First-principles data

## tetragonal P42/nmc HfO₂ with Ce substituting 37.5% of the cations, zero stress, one Hf₂₀Ce₁₂O₆₄ special quasirandom structure (SQS)
HSE06 hybrid DFT results
remark: not checked against measurements; the tetragonal cell is distorted, and is tetragonal only on average
shortest cell edge in the pseudocubic setting: 5.197 Å
second-longest pseudocubic lattice parameter: 5.215 Å
max(apc, bpc, cpc): 5.309 Å